Formula	Case	Theory	Remark	Result
slab model of the orthorhombic Pca21 Hf0.5Zr0.5O2 (011) surface (free-standing, 8 cation layers)	polar c axis, alternating Hf and Zr planes, 1×2 supercell, 1 OH⁻ adsorbed on the positive surface and 1 H⁺ on the negative surface per 75 Å² cell	LDA on r2SCAN+rVV10 geometries	not checked against measurements; sensitive to the arrangement of H	vacuum level at the polarization's positive face minus that at its negative face -0.13 eV
isolated ZnO(0001) slab of 6 cation planes built from the P6_3mc wurtzite phase	clean slab	PBEsol on r2SCAN+rVV10 geometries	not checked against measurements; the relaxation didn't fully converge; unsure, as the film's gap is nearly or fully closed in r2SCAN+rVV10; it may have no barrier to the lower form; only metastable	vacuum level at the polarization's positive face minus that at its negative face -3.75 eV
freestanding nanosheet of polar Pmn2_1-phase HfO2 with (011) faces and 5 cation layers	indices based on a 3.4 × 5.1 × 3.8 Å cell, 1 HF uptake on each face per 43 Å² cell, faces named relative to the as-cut polar direction	PBEsol on r2SCAN+rVV10 geometries	not checked against measurements; the film left that phase as it relaxed, and what it became depends on the search; sensitive to the arrangement of H	vacuum level at the polarization's positive face minus that at its negative face -0.09 eV
isolated AlN(0001) slab of 2 cation planes built from the P6_3mc wurtzite phase	2×2 slab, F⁻ on the positive side and H⁺ on the negative side, each at a coverage of 3 per 33 Å²	r2SCAN+rVV10	not checked against measurements; sensitive to the arrangement of H	vacuum level at the polarization's positive face minus that at its negative face 3.07 eV
slab model of the orthorhombic Pca21 ZrO2 (111) surface (free-standing, 5 cation layers)	bulk P along [001], H2O surface density of 4 per 46 Å² on each of the two faces	r2SCAN+rVV10	not checked against measurements; some molecules are loosely bound and turn easily; sensitive to the arrangement of H	vacuum level at the polarization's positive face minus that at its negative face -1.24 eV; change in ionisation energy from the bare film (from the bulk band edge, mean of both faces) -1.63 eV